compound  case  functional  remark  A<sub>iso</sub>(P-31) at the site of maximum spin density, q = +1 [MHz]
Ge dangling bond (backed by three O) with P in place of the Ge near the interface of nitrided GeO2 on Ge(001)  distance from interface 1 into the amorphous GeO<sub>2</sub>: 5.1 Å  HSE06  one site in one model; this method missed its lab check  2403.3